When rhombohedral Sc$_2$AsPO$_6$ (space group R3m, no. 160) is calculated with RPA@r2SCAN, the energy of formation is -2.66 eV per atom.
When BaAgSb (space group P63/mmc) is calculated with PBEsol, the energy of formation is -0.80 eV per atom.
We ran r2SCAN on Mg3ZrRh4 (space group R-3m) and found that its energy of formation is -0.71 eV per atom.
When rhombohedral Zn$_4$MgS$_5$ (space group R3m, no. 160) is calculated with LDA (remark: doubtful: it includes the strain energy of another functional's geometry), the energy of formation is -0.95 eV per atom.
When hexagonal Mo$_3$Ta$_4$ (space group P6/mmm, no. 191) is calculated with HSE06 (remark: doubtful: it includes the strain energy of another functional's geometry), the energy of formation is -0.04 eV per atom.
We ran BEEF-vdW on hexagonal AgKTe (space group P-62m, no. 189) and found that its energy of formation is -0.60 eV per atom.
When La2WN4 (space group Fddd) is calculated with vdW-DF2, the energy of formation is -1.60 eV per atom.
When trigonal PtVS$_3$Te (space group P3m1, no. 156) is calculated with HSE06 (remark: doubtful: it includes the strain energy of another functional's geometry), the energy of formation is -0.65 eV per atom.
We ran optB88-vdW on hexagonal Ag$_3$SrSi$_2$ (space group P6/mmm, no. 191) and found that its energy of formation is -0.03 eV per atom.
When trigonal Ca$_2$SeH$_2$ (space group P-3m1, no. 164) is calculated with optB88-vdW, the energy of formation is -1.34 eV per atom.
When trigonal Cs$_3$F$_2$Cl (space group P-3m1, no. 164) is calculated with r2SCAN+SOC, the energy of formation is -2.63 eV per atom.
When triclinic Al$_4$TeSe$_3$At$_4$ (space group P1, no. 1) is calculated with HSE06+D3(BJ), the energy of formation is -0.82 eV per atom.
When trigonal MoZr$_2$ (space group P-3m1, no. 164) is calculated with rev-vdW-DF2 (remark: doubtful: it includes the strain energy of another functional's geometry), the energy of formation is 0.04 eV per atom.
When monoclinic Nb$_2$SrO$_6$ (space group C2/m, no. 12) is calculated with MACE-MPA-0+D3(BJ) (machine-learned potential), the energy of formation is -2.96 eV per atom.
We ran MS0 on RbNaZnS2 (space group C2/c) (remark: doubtful: it includes the strain energy of another functional's geometry) and found that its energy of formation is -1.12 eV per atom.
We ran PET-OMat-S (machine-learned potential) on cubic InIr$_2$Mg (space group Fm-3m, no. 225) and found that its energy of formation is -0.25 eV per atom.
When tetragonal ZnRh$_2$Ge (space group P4/mmm, no. 123) is calculated with PBEsol, the energy of formation is -0.50 eV per atom.
We ran MACE-MPA-0 (machine-learned potential) on monoclinic BiCd$_2$MgClI$_2$ (space group Pm, no. 6) and found that its energy of formation is -0.72 eV per atom.
We ran PET-OMAD-S (machine-learned potential) on tetragonal CdBeSi$_2$As$_4$ (space group I-4, no. 82) and found that its energy of formation is -0.12 eV per atom.
We ran r2SCAN on Rh2MgIn (space group P4/mmm) and found that its energy of formation is -0.56 eV per atom.
We ran r2SCAN on orthorhombic MoSnGe$_2$ (space group Pmc2$_1$, no. 26) and found that its energy of formation is 0.34 eV per atom.
When LiBeAs (space group P63/mmc) is calculated with PBEsol, the energy of formation is -0.44 eV per atom.
When Rh2NiSb (space group I4/mmm) is calculated with r2SCAN, the energy of formation is -0.26 eV per atom.
We ran HSE06 on AuAgIn2 (space group Pm) and found that its energy of formation is -0.13 eV per atom.
When hexagonal Mo$_4$C$_2$SiGe (space group P-6m2, no. 187) is calculated with HSE06, the energy of formation is -0.10 eV per atom.
We ran rSCAN on RhCo7 (space group Fm-3m) (remark: doubtful: it includes the strain energy of another functional's geometry) and found that its energy of formation is 0.00 eV per atom.
We ran MACE-MPA-0 (machine-learned potential) on ZrPbTeSe6 (space group Cm) and found that its energy of formation is -0.49 eV per atom.
We ran optB88-vdW on trigonal PtSnTiSe$_6$ (space group P3m1, no. 156) and found that its energy of formation is -0.60 eV per atom.
When ZrTiNb2Si2 (space group P4mm) is calculated with r2SCAN, the energy of formation is -0.68 eV per atom.
We ran mBEEF on cubic IrNbTaHf (space group F-43m, no. 216) and found that its energy of formation is -0.49 eV per atom.
We ran r2SCAN on orthorhombic Ba$_4$SbBr$_5$ (space group Immm, no. 71) and found that its energy of formation is -2.32 eV per atom.
We ran WC on cubic Nb$_3$As (space group Pm-3n, no. 223) and found that its energy of formation is -0.41 eV per atom.